DFT results

Compound  Symmetry  Case  Theory  Remark  Result
amorphous In-Ga-Zn oxide (In:Ga:Zn = 1:3:6)  -  O atom (neighbours Zn at 1.86 Å (which has 3 O), Ga at 1.90 Å (4 O), Zn at 1.99 Å (4 O), Zn at 2.07 Å (3 O); 2.73 Å from the defect) at an O vacancy holding one H (charge +1; as H on metal; the missing O was bonded to 1 Ga and 2 Zn; nearest metals Ga at 1.8 Å, Zn at 1.9 Å, Zn at 2.3 Å, Zn at 2.6 Å and Ga at 3.3 Å)  HSE06 ΔSCF on r2SCAN geometries  not checked against measurements; a learned potential made the glass; without the cell's charged background, about 0.2 eV higher per unit of positive charge  oxygen 1s core-level binding energy minus its mean value in the film without defects 0.91 eV
a-InGaZnO4 (low density, 5.53 g/cc)  -  O atom (neighbours Ga at 1.84 Å (which has 4 O), In at 2.09 Å (5 O), In at 2.10 Å (4 O)), defect-free, quenched sample 3  r2SCAN ΔSCF  not checked against measurements; a learned potential made the glass  oxygen 1s core-level binding energy minus its mean value in the film without defects 0.49 eV
non-crystalline In-Zn oxide of metal composition In:Zn = 1:5  -  O atom (neighbours In at 2.10 Å (which has 5 O), Zn at 2.12 Å (4 O), In at 2.15 Å (6 O), In at 2.18 Å (5 O); 2.73 Å from the defect) at interstitial H (charge -1; as H on metal; nearest metals Zn at 1.7 Å, Zn at 1.9 Å, In at 2.5 Å, Zn at 2.6 Å and Zn at 2.7 Å)  r2SCAN ΔSCF  not checked against measurements; a learned potential made the glass; usually not the lowest form at this charge; without the cell's charged background, about 0.2 eV higher per unit of positive charge  oxygen 1s core-level binding energy minus its mean value in the film without defects 0.37 eV
amorphous Al2O3 on amorphous InGaZn4O7  -  O atom (bonded to 3 Zn at 1.91 to 2.06 Å and 1 In at 2.15 Å; 4.7 Å from the defect's centre; 2.8 Å into the amorphous InGaZn4O7 from the interface) at Si on Zn's site with added H (charge +1; 2.6 Å into the amorphous InGaZn4O7 from the interface) in a stack  r2SCAN ΔSCF on HSE06 geometries  atoms' shifts narrowly missed their lab check; one small model of the interface; includes a wider rearrangement of the stack  defect-induced shift in the O 1s binding energy of the same atom 0.33 eV
a-SiO2 on a-InGaZnO4 (model 2)  -  O atom (bonded to 2 Ga at 1.93 to 1.99 Å and 2 Zn at 2.11 Å; 3.9 Å from the defect's centre; 3.9 Å into the amorphous InGaZnO4 from the interface) at N on O's site with added H (charge 0; 0.6 Å into the amorphous InGaZnO4 from the interface) in a stack  HSE06 ΔSCF  atoms' shifts narrowly missed their lab check; one small model of the interface  O 1s core-level shift with respect to the mean binding energy in the interior of a-InGaZnO4 without the defect 0.69 eV
non-crystalline In-Ga oxide of metal composition In:Ga = 1:2  -  O atom (neighbours Ga at 1.86 Å (which has 5 O), In at 2.01 Å (5 O), In at 2.21 Å (5 O)), defect-free, quenched sample 2  r2SCAN ΔSCF  not checked against measurements; a learned potential made the glass  oxygen 1s core-level binding energy minus its mean value in the film without defects -0.32 eV
m-phase HfO2(001) on an amorphous SiO2 layer  -  O atom (bonded to 1 H at 0.96 Å and 1 Si at 1.64 Å with an angle of 112°; bonded to the added H; 2.0 Å into the amorphous SiO2 from the interface) at interstitial H (charge +1; 2.2 Å into the amorphous SiO2 from the interface) in a stack  r2SCAN ΔSCF on HSE06 geometries  atoms' shifts narrowly missed their lab check; one small model of the interface; includes a wider rearrangement of the stack  defect-induced shift in the O 1s binding energy of the same atom 0.72 eV
TiN(111), with a full layer of O in the places of the next N, and H on one O in three  -  O atom (bonded to Ru, and to 2 Ti of the surface) of intact adsorbed RuO4, coverage 1.08 per nm²  r2SCAN ΔSCF on r2SCAN+rVV10 geometries  not checked against measurements; an idealized termination; partly dissociated, with a bond stretched by over 18%; a bond of the surface opens  O 1s binding energy shift relative to O bonded to Ru in gas-phase RuO4 (work function of the adsorbate-free surface added) -5.61 eV; initial-state contribution to the O 1s core-level shift relative to O bonded to Ru in gas-phase RuO4, with the work function of the adsorbate-free surface added -3.08 eV; O 1s final-state shift (screening part only) vs. Ru-bonded O in RuO4(g), after adding the adsorbate-free surface work function -2.53 eV
CH3-terminated α-cristobalite SiO2(101) (4.9 Si-CH3/nm²)  -  O atom (in O2; bonded to O, and to Si of the surface) of reacted O2 (turned into CH3O2 (with CH3 from the slab, on Si)), coverage 0.61 per nm²  HSE06 ΔSCF on r2SCAN+rVV10 geometries  not checked against measurements; other products may be lower  ΔE_B(O 1s) relative to O bound to 2 H in H2O(g) -1.89 eV
orthorhombic Hf0.5Zr0.5O2(100) on amorphous SiO2  -  O atom (bonded to 1 Si at 1.69 Å, 1 Zr at 2.20 Å and 1 Hf at 2.48 Å; 2.0 Å from the defect's centre; 0.1 Å into the amorphous SiO2 from the interface) at an O vacancy (charge +2; 1.8 Å into the orthorhombic Hf0.5Zr0.5O2 from the interface) in a stack  HSE06 ΔSCF  atoms' shifts narrowly missed their lab check; one small model of the interface; the alloy is an ordered stand-in; includes this model's interface dipole  core-level O 1s binding-energy shift (relative to the mean line inside the orthorhombic Hf0.5Zr0.5O2 without the defect) 0.99 eV
(001)Si/Si4O5N2 structure  -  O atom (bonded to 2 Si at 1.63 Å with an angle of 154°; 4.5 Å into the amorphous Si4O5N2 from the interface) in a stack  r2SCAN ΔSCF on HSE06 geometries  atoms' shifts narrowly missed their lab check; one small model of the interface  O 1s binding energy shift relative to the average inside the amorphous Si4O5N2 0.13 eV
amorphous InGaZnO4 capped with amorphous HfO2  -  O atom (bonded to 1 Zn at 1.92 Å and 2 In at 2.06 to 2.10 Å; 3.2 Å from the defect's centre; 4.6 Å into the amorphous InGaZnO4 from the interface) at an O vacancy (charge 0; 5.2 Å into the amorphous InGaZnO4 from the interface) in a stack  PBEsol ΔSCF on HSE06 geometries  atoms' shifts narrowly missed their lab check; one small model of the interface  O 1s core-level shift with respect to the mean binding energy in the interior of a-InGaZnO4 without the defect -0.97 eV; ΔE_init(O 1s) relative to the mean binding energy inside defect-free a-InGaZnO4 -0.76 eV; O 1s final-state shift, referenced to the mean peak position in the interior of the pristine amorphous InGaZnO4 -0.21 eV
non-crystalline In-Ga oxide of metal composition In:Ga = 3:1  -  O atom (of a hydroxyl; neighbours Ga at 2.03 Å (which has 6 O), In at 2.29 Å (6 O), In at 2.32 Å (4 O); H at 0.966 Å; 0.97 Å from the defect) at interstitial H (charge -1; as a hydroxyl; nearest metals In at 2.6 Å, Ga at 2.6 Å, In at 2.8 Å, In at 2.8 Å and In at 3.1 Å)  LAK ΔSCF on r2SCAN geometries  a learned potential made the glass; it may ionize in a larger cell; metals trap two of the electrons, and in HSE06 such forms are almost never as stable as charge +1; includes a lasting rearrangement of the glass; without the cell's charged background, about 0.2 eV higher per unit of positive charge  oxygen 1s core-level binding energy minus its mean value in the film without defects 1.31 eV
amorphous In-Zn oxide (In:Zn = 1:1)  -  O atom (neighbours Zn at 2.04 Å (which has 4 O), In at 2.15 Å (6 O), In at 2.18 Å (6 O), In at 2.41 Å (6 O)), defect-free, quenched sample 4  r2SCAN ΔSCF  not checked against measurements; a learned potential made the glass  oxygen 1s core-level binding energy minus its mean value in the film without defects -0.34 eV
amorphous InGaZnO4 capped with amorphous Al2O3  -  O atom (bonded to 1 Ga at 1.92 Å, 2 Zn at 1.99 to 2.17 Å and 1 In at 2.29 Å; 2.4 Å from the defect's centre; 5.0 Å into the amorphous InGaZnO4 from the interface) at an O vacancy (charge +2; 6.4 Å into the amorphous InGaZnO4 from the interface) in a stack  PBEsol ΔSCF on HSE06 geometries  atoms' shifts narrowly missed their lab check; one small model of the interface; includes a wider rearrangement of the stack; atoms move off their sites; the defect has rebonded away from its first site  O 1s core-level shift with respect to the mean binding energy in the interior of a-InGaZnO4 without the defect 0.68 eV; ΔE_init(O 1s) relative to the mean binding energy inside defect-free a-InGaZnO4 0.76 eV; O 1s final-state shift, referenced to the mean peak position in the interior of the pristine amorphous InGaZnO4 -0.08 eV
SiO2/strained-Si0.75Ge0.25(001) (in-plane lattice constant of Si)  -  O atom (bonded to 1 H at 1.00 Å and 2 Si at 1.82 to 1.83 Å; bonded to the added H; at the interface) at interstitial H (charge +1; 1.0 Å into the amorphous SiO2 from the interface) in a stack  r2SCAN ΔSCF on HSE06 geometries  atoms' shifts narrowly missed their lab check; one small model of the interface; the alloy is an ordered stand-in  O 1s core-level shift with respect to the mean binding energy in the interior of a-SiO2 without the defect 1.64 eV
amorphous In-Ga-Zn oxide (In:Ga:Zn = 10:1:1)  -  O atom (neighbours In at 2.07 Å (which has 5 O), In at 2.19 Å (5 O), In at 2.29 Å (5 O), In at 2.43 Å (6 O); 3.05 Å from the defect) at an O vacancy holding one H (charge -1; as H on metal; the missing O was bonded to 4 In; nearest metals In at 1.7 Å, In at 1.9 Å, In at 2.2 Å, In at 3.1 Å and In at 3.7 Å)  r2SCAN ΔSCF  not checked against measurements; a learned potential made the glass; it may ionize in a larger cell; metals trap two of the electrons, and in HSE06 such forms are almost never as stable as charge +1; without the cell's charged background, about 0.2 eV higher per unit of positive charge  oxygen 1s core-level binding energy minus its mean value in the film without defects 0.13 eV
amorphous Al2O3 sandwiched between TaN(001) electrodes with 4.8 additional O atoms/nm²  -  O atom (bonded to 3 Al at 1.76 to 1.80 Å; bonded to the added Al; 2.0 Å into the amorphous Al2O3 from the electrode's outer plane) at Al on Ta's site (0.3 Å outside the electrode's outer plane) in a stack  LAK ΔSCF on r2SCAN geometries  atoms' shifts narrowly missed their lab check; one small model of the interface; the stack has a lower, rebuilt form  defect-induced shift in the O 1s binding energy of the same atom 0.75 eV
monoclinic ZrO2  P21/c  Si on Zr's site next to interstitial O, charge -2, on the O site with 3 Zr at 2.05 to 2.16 Å, atom: O with 3 Zr at 2.05 to 2.34 Å and 4 O at 2.44 to 2.65 Å, part of the defect  PBEsol ΔSCF on r2SCAN geometries  such values missed their lab check  O 1s core-level shift with respect to the site-averaged pristine bulk value -1.10 eV
amorphous In-Ga-Zn-O (In:Ga:Zn = 1:2:1)  -  O atom (neighbours Ga at 1.85 Å (which has 4 O), Ga at 1.96 Å (4 O), In at 2.11 Å (6 O); 3.69 Å from the defect) at interstitial H (charge -1; as H on metal; nearest metals Zn at 1.6 Å, Ga at 1.8 Å, In at 3.1 Å, Ga at 3.2 Å and Ga at 3.2 Å)  r2SCAN ΔSCF  not checked against measurements; a learned potential made the glass; usually not the lowest form at this charge; without the cell's charged background, about 0.2 eV higher per unit of positive charge  oxygen 1s core-level binding energy minus its mean value in the film without defects -0.72 eV
amorphous HfO2 capped with amorphous La2O3  -  O atom (bonded to 1 Hf at 1.96 Å and 2 La at 2.42 to 2.44 Å; 1.5 Å into the amorphous La2O3 from the interface) in a stack  HSE06 ΔSCF  atoms' shifts narrowly missed their lab check; one small model of the interface  O 1s binding energy shift relative to the average inside the amorphous La2O3 0.37 eV
amorphous In-Ga-Zn-O (In:Ga:Zn = 3:1:2)  -  O atom (neighbours Zn at 1.97 Å (which has 4 O), Zn at 1.99 Å (5 O), Zn at 2.00 Å (4 O), Ga at 2.04 Å (5 O)), defect-free, quenched sample 2  LAK ΔSCF on r2SCAN geometries  not checked against measurements; a learned potential made the glass  oxygen 1s core-level binding energy minus its mean value in the film without defects -0.63 eV
4H-SiC(0001)/Al2O3 interface structure  -  O atom (bonded to 2 Al at 1.74 to 1.79 Å with an angle of 114°; 3.1 Å into the amorphous Al2O3 from the interface at the Si face (0001) of 4H-SiC) in a stack  HSE06 ΔSCF  atoms' shifts narrowly missed their lab check; one small model of the interface  O 1s binding energy shift relative to the average inside the amorphous Al2O3 -1.40 eV
m-phase ZrO2(001) on an amorphous SiO2 layer  -  O atom (bonded to 2 Si at 1.69 Å and 1 Zr at 2.37 Å; 0.5 Å into the amorphous SiO2 from the interface) in a stack  HSE06 ΔSCF  atoms' shifts narrowly missed their lab check; one small model of the interface; includes this model's interface dipole  O 1s core-level shift (CLS) referenced to the mean binding energy within the m-ZrO2 layer 2.20 eV
amorphous In-Ga-Zn-O (In:Ga:Zn = 2:2:1)  -  O atom (neighbours Ga at 1.83 Å (which has 4 O), Zn at 1.99 Å (4 O), In at 2.18 Å (6 O)), defect-free, quenched sample 8  LAK ΔSCF on r2SCAN geometries  not checked against measurements; a learned potential made the glass  oxygen 1s core-level binding energy minus its mean value in the film without defects -0.67 eV
amorphous In-Ga-Zn oxide (In:Ga:Zn = 1:1:2)  -  O atom (neighbours Zn at 1.84 Å (which has 4 O), Zn at 1.98 Å (4 O), Zn at 2.03 Å (4 O), In at 2.24 Å (5 O); 2.6 Å from the defect) at an O vacancy holding two H (charge 0; as two H on metals; the missing O was bonded to 2 In and 2 Zn; nearest metals Zn at 2.1 Å, Zn at 2.2 Å, In at 2.2 Å, In at 2.5 Å and Zn at 3.5 Å)  HSE06 ΔSCF on r2SCAN geometries  not checked against measurements; a learned potential made the glass  oxygen 1s core-level binding energy minus its mean value in the film without defects -0.42 eV
(001)Si/SiO2 structure  -  added O atom (bonded to 1 H at 0.96 Å and 1 Si at 1.64 Å with an angle of 119°; 0.6 Å into the amorphous SiO2 from the interface) at a Si dangling bond (backed by three Si, a model of the Pb1 centre) with added OH (charge 0; 0.5 Å into the amorphous SiO2 from the interface) in a stack  HSE06 ΔSCF  atoms' shifts narrowly missed their lab check; one small model of the interface  O 1s core-level shift with respect to the mean binding energy in the interior of a-SiO2 without the defect -1.14 eV
amorphous In-Ga-Zn oxide (In:Ga:Zn = 4:1:1)  -  O atom (neighbours Ga at 1.92 Å (which has 4 O), Ga at 1.96 Å (5 O), Zn at 1.99 Å (4 O), In at 2.27 Å (6 O)), defect-free, quenched sample 4  LAK ΔSCF on r2SCAN geometries  not checked against measurements; a learned potential made the glass  oxygen 1s core-level binding energy minus its mean value in the film without defects 0.67 eV
cubic diamond (carbon)  -  substitutional nitrogen neighboring substitutional oxygen, charge +1, atom: O with 3 C at 1.51 to 1.52 Å, part of the defect  PBEsol ΔSCF on r2SCAN geometries  such values missed their lab check  O 1s core-level binding energy shift relative to interstitial O in charge state 0 3.08 eV
F/Si(100)-(2×1) (1 ML, one F per dimer atom)  -  O atom (bonded to Mo, and to Si of the surface) of intact adsorbed MoO2Cl2, coverage 0.85 per nm²  HSE06 ΔSCF on r2SCAN+rVV10 geometries  not checked against measurements; a bond of the surface opens; less sure, as electrons probably drifted into a level that the hole pulls down  O 1s core-level shift (CLS) from the line of O bound to Mo in gas-phase MoO2Cl2 -1.59 eV
non-crystalline In-Ga oxide of metal composition In:Ga = 1:1  -  O atom (neighbours Ga at 1.82 Å (which has 4 O), In at 2.13 Å (5 O), In at 2.34 Å (6 O); 3.25 Å from the defect) at an O vacancy holding two H (charge 0; as two H on metals; the missing O was bonded to 2 In and 1 Ga; nearest metals Ga at 1.9 Å, In at 2.1 Å, In at 2.2 Å, Ga at 3.6 Å and In at 3.7 Å)  HSE06 ΔSCF on r2SCAN geometries  not checked against measurements; a learned potential made the glass  oxygen 1s core-level binding energy minus its mean value in the film without defects -0.35 eV
pristine (101) facet of anatase TiO2  -  O atom (in C5HF6O2; bonded to C, and to Ti of the surface; one of 2 alike) of reacted hexafluoroacetylacetone (enol) (split into C5HF6O2 (on Ti) and H (on O)), coverage 0.86 per nm²  r2SCAN ΔSCF on r2SCAN+rVV10 geometries  not checked against measurements; other products may be lower  core-level O 1s binding-energy shift (relative to O bonded to C in gaseous Hhfac) -1.55 eV; initial-state part of the O 1s shift (relative to O bonded to C in gaseous Hhfac) 0.03 eV; final-state (screening) part of the O 1s shift (relative to O bonded to C in gaseous Hhfac) -1.58 eV